compound; space group; functional; remark; directional harmonic mean hole mass ⟨1/mh*⟩⁻¹ [m_e]
MnS2O6F2; P-3; r2SCAN+rVV10; doubtful; 5.689